Al$_{2}$O$_{3}$(11$\bar{2}$0) surface in R$\bar{3}$, 9.6 Å thick; HSE06@PBE; calculated E$_{g}$ 5.38 eV [expt.: bulk Al2O3 (phase not stated): band gap = 8.8 eV]
Al4BiAs2Sb in R3m, (11-20) surface, 6.4 Å film; PBE+D3 (remark: doubtful: it includes the strain energy of another functional's geometry); E$_{surf}$ 0.73 J/m²
InGaAlN$_{3}$(11$\bar{2}$0) surface in P3m1, 4.9 Å thick; HSE06@PBE; ionization energy 5.98 eV
Pd$_{4}$Si$_{3}$Ge in Pm; MS2 (remark: doubtful: it includes the strain energy of another functional's geometry); enthalpy of formation -0.47 eV atom⁻¹
MnP-type PtGe; LDA; DOS within ~0.4 eV of E$_{F}$ 0.265 states/eV per atom
AuBiAsBr in R3m, nanosheet, 3 monolayers; PBE+D3(BJ); average nearest-neighbor distance 2.806 Å; distance between the outermost atomic planes 17.43 Å; average interlayer distance d 6.699 Å
VTaO4 in Cmmm; LDA; net spin moment 0.32 μB per atom
PbBr$_{2}$ in P3m1; r²SCAN+rVV10; lattice parameter a 4.409 Å; c-axis lattice parameter 18.78 Å; ρ$_{calc}$ 5.781 g cm⁻³; average nearest-neighbor distance 3.042 Å; average interlayer distance d 6.261 Å [expt.: PbBr2 (Pnma): density = 6.676 g/cm³ (273 K)]
Ga$_{3}$NAs$_{2}$(1 0 0) surface in Imm2, 5.7 Å thick; PET-MAD-S 1.6 (machine-learned potential); E$_{surf}$ 0.69 J/m²
K$_{4}$ZnAs$_{2}$(11$\bar{2}$0) surface in R$\bar{3}$m, 14.2 Å thick; PBEsol+D3(BJ) (remark: doubtful: it includes the strain energy of another functional's geometry); E$_{surf}$ 0.53 J/m²
InGaAs$_{2}$(11$\bar{2}$0) surface in P3m1, 8.3 Å thick; r2SCAN; CBM depth below vacuum 3.79 eV
MgZnO$_{2}$ in R3m, +3% in-plane biaxial strain, (0001)-oriented (pseudocubic {111}); LDA+U; calculated widest gap in the density of states around E$_{F}$ 1.792 eV; calculated HOMO-LUMO energy gap ΔE$_{HL}$ 1.792 eV [expt.: Mg0.5Zn0.5O (alloy): band gap = 4.5 eV (film)]
La$_{2}$CrAlO$_{6}$ in R$\bar{3}$; PBEsol+U; maximum local spin moment 2.857 μB
Si$_{2}$CGe in R3m, substitutional Sb on the Ge site (Sb$_{\mathrm{Ge}}$), sublattice concentration 1/7; PBEsol (remark: doubtful: it includes the strain energy of another functional's geometry); substitutional energy 1.22 eV
H$_{5}$AsP$_{2}$O$_{10}$ in P$\bar{1}$; MACE-MPA-0+D3(BJ) (machine-learned potential); cell volume per atom 9.9 A^3/atom
HfTi$_{3}$Si$_{8}$ in C222, neutral vacancy on the Ti sublattice (V$_{\mathrm{Ti}}$) (site 1 of 2), 24-atom cell, μ$_{i}$ = μ$_{i}$(pure element); PBE (remark: doubtful: it includes the strain energy of another functional's geometry); defect formation enthalpy ΔH$_{f}$ 3.76 eV
Ni$_{6}$PGa$_{2}$ in P$\bar{6}$2m; r2SCAN; DOS within ~0.4 eV of E$_{F}$ 0.460 states/eV per atom
WSiO4 in I41md, (110) surface, 6.5 Å film; PBE; CBM depth below vacuum 4.41 eV
Nb2WVO8 in P2/m, F substituting for O (next to 2 Nb and 1 W), 1 in 16; RPBE (remark: doubtful: it includes the strain energy of another functional's geometry); substitutional energy 0.32 eV
Ti2SiO6 in C2; SevenNet-0 (machine-learned potential); enthalpy of mixing ΔH$_{mix}$ from the P3221 end members SiO$_{2}$ and TiO$_{2}$ -6.571 meV atom⁻¹
CuPbO2 in P4mm, sheet, 4 layers; rev-vdW-DF2; energy of cleavage 0.69 J/m²
SiO$_{2}$ in C2, neutral vacancy on the O sublattice (V$_{\mathrm{O}}$) (site 3 of 5), O-rich case, periodic cell with 24 atoms; MACE-MPA-0 (machine-learned potential); defect formation enthalpy ΔH$_{f}$ 6.14 eV
YGaAlN$_{3}$(1 0 0) surface in P2$_{1}$, 5.1 Å thick; HSE06@PBE; calculated lowest direct band-gap energy E$_{dir}$ 2.538 eV
VMoN$_{2}$ in P$\bar{3}$m1; PET-OMAD-S (machine-learned potential); enthalpy of formation -0.97 eV atom⁻¹